Simulation summary

crystal, space group, theory, remark, result
Ga2Si2O7, "P2_1/c, no. 14", r2SCAN+rVV10, with most of the surface rearranged, elongation of the equilibrium shape 1.14; flatness of the equilibrium shape 1.22; share of the equilibrium shape on its main form of face 35 %; mean surface energy of the equilibrium shape 1.18 J/m²; formation energy of a 5 nm particle -2.506 eV per atom; sphericity of the equilibrium shape 0.882
Ti4SiC2, Cmcm, DFT (r2SCAN), -, elongation of the equilibrium shape 1.1; flatness of the equilibrium shape 1.017; share of the equilibrium shape on its main form of face 52 %; mean surface energy of the equilibrium shape 2.17 J/m²; formation energy of a 5 nm particle -0.646 eV per atom; sphericity of the equilibrium shape 0.89
MgAl2SiN4, "I-42m, no. 121", DFT (r2SCAN), -, elongation of the equilibrium shape 1; flatness of the equilibrium shape 1.01; share of the equilibrium shape on its main form of face 63 %; mean surface energy of the equilibrium shape 2.397 J/m²; formation energy of a 5 nm particle -1.249 eV per atom; sphericity of the equilibrium shape 0.90
orthorhombic La2CoO4, "Cmce, no. 64", DFT (r2SCAN), -, elongation of the equilibrium shape 1.092; flatness of the equilibrium shape 1.06; share of the equilibrium shape on its main form of face 32 %; mean surface energy of the equilibrium shape 1.02 J/m²; formation energy of a 5 nm particle -2.834 eV per atom; sphericity of the equilibrium shape 0.95
ThCr2Si2-type ScCo2Si2, -, DFT (r2SCAN), -, elongation of the equilibrium shape 1; flatness of the equilibrium shape 1.344; share of the equilibrium shape on its main form of face 32 %; mean surface energy of the equilibrium shape 2.18 J/m²; formation energy of a 5 nm particle -0.488 eV per atom; sphericity of the equilibrium shape 0.94
ZnGeF6, Fm-3m, DFT (r2SCAN), -, elongation of the equilibrium shape 1; flatness of the equilibrium shape 1; share of the equilibrium shape on its main form of face 96 %; mean surface energy of the equilibrium shape 0.412 J/m²; formation energy of a 5 nm particle -2.574 eV per atom; sphericity of the equilibrium shape 0.83
ordered In0.875Al0.125Sb, "F-43m, no. 216", r2SCAN+rVV10, -, elongation of the equilibrium shape 1; flatness of the equilibrium shape 1; mean surface energy of the equilibrium shape 0.587 J/m²; formation energy of a 5 nm particle -0.041 eV per atom; sphericity of the equilibrium shape 0.94
ThMo2Ge2C, "P4/mmm, no. 123", DFT (r2SCAN), -, elongation of the equilibrium shape 1; flatness of the equilibrium shape 1.3; share of the equilibrium shape on its main form of face 31 %; mean surface energy of the equilibrium shape 1.71 J/m²; formation energy of a 5 nm particle -0.223 eV per atom; sphericity of the equilibrium shape 0.95
FeCuSb, "P4/nmm, no. 129", DFT (r2SCAN), -, elongation of the equilibrium shape 1; flatness of the equilibrium shape 2.016; share of the equilibrium shape on its main form of face 37 %; mean surface energy of the equilibrium shape 0.75 J/m²; formation energy of a 5 nm particle 0.148 eV per atom; sphericity of the equilibrium shape 0.88
YVO3, Pnma, r2SCAN+rVV10, -, elongation of the equilibrium shape 1.022; flatness of the equilibrium shape 1.05; mean surface energy of the equilibrium shape 1.77 J/m²; formation energy of a 5 nm particle -3.208 eV per atom; sphericity of the equilibrium shape 0.94
chalcopyrite MgSiP2, I-42d, r2SCAN+rVV10, -, elongation of the equilibrium shape 1; flatness of the equilibrium shape 1.05; share of the equilibrium shape on its main form of face 56 %; mean surface energy of the equilibrium shape 1.05 J/m²; formation energy of a 5 nm particle -0.339 eV per atom; sphericity of the equilibrium shape 0.916
Ta3W2, "I4/mmm, no. 139", DFT (r2SCAN), -, elongation of the equilibrium shape 1; flatness of the equilibrium shape 1.08; mean surface energy of the equilibrium shape 3.023 J/m²; formation energy of a 5 nm particle 0.322 eV per atom; sphericity of the equilibrium shape 0.95
Ca2Zn3Ga5, "Ibam, no. 72", r2SCAN+rVV10, -, elongation of the equilibrium shape 1.14; flatness of the equilibrium shape 1.01; mean surface energy of the equilibrium shape 1.125 J/m²; formation energy of a 5 nm particle -0.254 eV per atom; sphericity of the equilibrium shape 0.95
KTlCO3, "C2/c, no. 15", r2SCAN+rVV10, with most of the surface rearranged, elongation of the equilibrium shape 1; flatness of the equilibrium shape 1.39; share of the equilibrium shape on its main form of face 25 %; mean surface energy of the equilibrium shape 0.36 J/m²; formation energy of a 5 nm particle -1.544 eV per atom; sphericity of the equilibrium shape 0.91
CrF3, "R-3c, no. 167", r2SCAN+U, -, elongation of the equilibrium shape 1; flatness of the equilibrium shape 1.107; share of the equilibrium shape on its main form of face 42 %; mean surface energy of the equilibrium shape 1.02 J/m²; formation energy of a 5 nm particle -2.948 eV per atom; sphericity of the equilibrium shape 0.92
Hf3Ru3SiP2, "P-62m, no. 189", DFT (r2SCAN), -, elongation of the equilibrium shape 1; flatness of the equilibrium shape 1.05; mean surface energy of the equilibrium shape 1.949 J/m²; formation energy of a 5 nm particle -0.904 eV per atom; sphericity of the equilibrium shape 0.92
Zr3Ir, "I-42m, no. 121", DFT (r2SCAN), -, elongation of the equilibrium shape 1; flatness of the equilibrium shape 1; share of the equilibrium shape on its main form of face 20 %; mean surface energy of the equilibrium shape 1.813 J/m²; formation energy of a 5 nm particle -0.285 eV per atom; sphericity of the equilibrium shape 0.98
Cu2HgO4, "I4_1/a, no. 88", r2SCAN+U, -, elongation of the equilibrium shape 1.23; flatness of the equilibrium shape 1; mean surface energy of the equilibrium shape 1.11 J/m²; formation energy of a 5 nm particle -0.438 eV per atom; share of the equilibrium shape on {001} 0.9 %
MnRuSn4, "I422, no. 97", DFT (r2SCAN), -, elongation of the equilibrium shape 1; flatness of the equilibrium shape 1.02; mean surface energy of the equilibrium shape 0.805 J/m²; formation energy of a 5 nm particle 0.061 eV per atom; sphericity of the equilibrium shape 0.93
Zr3SiC, Cmcm, DFT (r2SCAN), -, elongation of the equilibrium shape 1.03; flatness of the equilibrium shape 1.16; share of the equilibrium shape on its main form of face 39 %; mean surface energy of the equilibrium shape 1.996 J/m²; formation energy of a 5 nm particle -0.606 eV per atom; sphericity of the equilibrium shape 0.93
stannite Ag2ZnSnS4, -, r2SCAN+rVV10, -, elongation of the equilibrium shape 1; flatness of the equilibrium shape 1.15; mean surface energy of the equilibrium shape 0.61 J/m²; formation energy of a 5 nm particle -0.359 eV per atom; sphericity of the equilibrium shape 0.96; share of the equilibrium shape on {001} 17.2 %
ZrZnIn, "Cmmm, no. 65", DFT (r2SCAN), -, elongation of the equilibrium shape 1.07; flatness of the equilibrium shape 1.1; mean surface energy of the equilibrium shape 1.40 J/m²; formation energy of a 5 nm particle -0.148 eV per atom; sphericity of the equilibrium shape 0.94
V2WO6, P42/mnm, DFT (r2SCAN), -, elongation of the equilibrium shape 1.52; flatness of the equilibrium shape 1; share of the equilibrium shape on its main form of face 61 %; mean surface energy of the equilibrium shape 1.05 J/m²; formation energy of a 5 nm particle -2.446 eV per atom
TiAsTe, Immm, r2SCAN+rVV10, -, elongation of the equilibrium shape 1.18; flatness of the equilibrium shape 1.69; share of the equilibrium shape on its main form of face 58 %; mean surface energy of the equilibrium shape 0.78 J/m²; formation energy of a 5 nm particle -0.655 eV per atom; sphericity of the equilibrium shape 0.84